Within DFT (PBE), Al$_2$FeLa$_3$O$_9$ (space group P4/mmm, tetragonal) (+1.5% uniaxial strain along [001]) is found to have an average transverse strain of -0.383 %.

Within DFT (PBE), CoNiSi$_4$ (space group P4/mmm, tetragonal) (-2% uniaxial strain along [001]) is found to have an average transverse strain of 0.795 %.

Within DFT (PBEsol), ZrWMo4N6 (space group P3m1) (-1.2% uniaxial strain along [1-100]) is found to have an average transverse strain of 0.293 %.

Ga6AlAs7 (space group R3m) (-1.5% uniaxial strain along [1-100]) was studied in DFT (PBEsol), where its average transverse strain equals 0.360 %.

VNb2TaC4 (space group R3m) (+0.5% uniaxial strain along [0001]) was studied in DFT (PBE), where its average transverse strain equals -0.128 %.

Mo$_5$W (space group P4/mmm, tetragonal) (-1.6% uniaxial strain along [001]) was studied in DFT (PBEsol), where its average transverse strain equals 0.426 %.

Fe$_2$O$_6$PbZr (space group R3, rhombohedral) (-1% uniaxial strain along [0001]) was studied in DFT (PBE), where its average transverse strain equals 0.207 %.

Within DFT (PBEsol), scandium oxide (Sc$_2$O$_3$) (space group R3m, rhombohedral) (-2.4% uniaxial strain along [11-20]) is found to have an average transverse strain of 0.957 %.